We ran SevenNet-0 (machine-learned potential) on a (10-11)-oriented surface of Ni7Nb6 [R-3m] (12.4 Å thick film) and found that its surface energy γ is 2.19 J m-2.

We ran r²SCAN+SOC on a (100)-oriented surface of Zn2Ca2Sr [I4/mmm] (4.9 Å thick film) and found that its work function is 2.27 eV.